| Compound | Symmetry | Theory | Result |
|---|---|---|---|
| LiGdAg3Ir3(SO4)8 | P-1 | DFT-r2SCAN | V/N 12.6 A^3/atom |
| Al5Na4Pt4 | I4/mmm | DFT-r2SCAN | density ρ 5.64 g/cc; energy relative to the most stable decomposition products 473 meV per atom; E_coh 3.76 eV atom⁻¹; N(EF) 0.31 per eV per atom |